With PBE0-D3(BJ)/SMD//B3LYP-D4, we obtain for the breaking of the Si-N bond of the SiN_x model cluster SiF3-NHSiH3 by the H3PO4/H3O⁺ pair in water (3 further explicit waters, etchant at 1 mol/L, its parts already together, associative path) (remark: this method missed its lab check) a Gibbs energy of the fourth transition state relative to the separated reactants (Si-N breaks and H transfer, 25 °C) of 29.9 kJ/mol and a Gibbs energy of the product complex relative to the separated reactants (25 °C) of -33.8 kJ/mol.
Calculations on H3O⁺-assisted hydrolysis of Si(OH)F2–OSiH3 (a cluster mimicking SiO2) at the Si–O bond in water (6 further explicit waters, etchant at 1 mol/L, associative path) with LC-ωPBE-D3(BJ)/SMD//B3LYP-D4 (remark: this method missed its lab check; in ωB97M-V/SMD it lies below a neighboring minimum, so is no barrier from that side; probably too high, as the hydronium must stay beside the bond) yield a Gibbs energy of the fourth transition state relative to the separated reactants (Si-O breaks, 25 °C) of 61.6 kJ/mol.